Calculated properties

| Crystal | Space group | Case | Functional | Volume [Å³/atom] |
|---|---|---|---|---|
| Au3V2P3 | Pmmn | - | r2SCAN+rVV10 | 15 |
| CoZn3O4 | P3m1 | - | r2SCAN+U | 12 |
| Ga5Ge2 | Cm | - | r²SCAN | 23 |
| Ta2HfSe4 | Pnnm | - | r2SCAN+rVV10 | 20 |
| TlNdVN3 | P21/c | no spin | r²SCAN | 16 |
| Sc3O5 | P-6m2 | - | r²SCAN | 12 |
| Nd2PdBi | C2/c | no spin | r²SCAN | 29 |
| NiTl2GeO5 | P-1 | - | r2SCAN+U | 15 |
| VCu3O5 | P2/m | - | r2SCAN+U | 10 |
| PdNiO3 | C2/m | - | r2SCAN+U | 11 |
| CoAl2 | Fddd | - | r²SCAN | 14 |
| BaPbLa2Ni2Ru2O12 | R3 | - | r²SCAN | 12 |
| Pt9SiP20 | P21/c | - | r2SCAN+rVV10 | 16 |
| SnAlNi3 | Pm | - | r²SCAN | 13 |
| Ti2CrSn4 | C2/m | - | r²SCAN | 22 |
| IrMn2O6 | P-421m | - | r2SCAN+U | 10 |